| Crystal | Space group | Case | Theory | Remark | Result |
|---|---|---|---|---|---|
| GdSiO | C2/m | - | r²SCAN | - | formation energy -2.29 eV/atom |
| Ti5W3 | Cmmm | - | HSE06 | - | calculated band gap 0.00 eV |
| TaHfRu6 | P4/mmm | - | HSE06 | - | volume 14.6 Å³/atom |
| Sb3InSe2S2Te2 | Cm | - | rVV10 | - | formation energy -0.30 eV/atom |
| InGaSe2 | Cc | - | r2SCAN+D4 | doubtful | mean electronic relative permittivity 9.445; long-wavelength refractive index (mean over directions) 3.073 |
| rock-salt zirconium nitride | Fm-3m | -1.6% biaxial strain in the (111) plane | AM05 | - | density of states within about 0.2 eV of the Fermi level 0.315 states/eV per atom; mean Fermi velocity 10.28 10⁵ m/s; mean in-plane stress, positive in tension -7.162 GPa |
| MgZnPbSnS4 | P2/m | +1.2% uniaxial strain along [010] | r2SCAN+rVV10 | doubtful: the gap is so narrow that the bands may be crossed or inverted | calculated band gap 0.05 eV |
| Ba2TiGeO6 | Fm-3m | - | PET-OMat-S (machine-learned potential) | - | lowest optical phonon at the zone centre (negative if imaginary) 104.9 cm⁻¹ |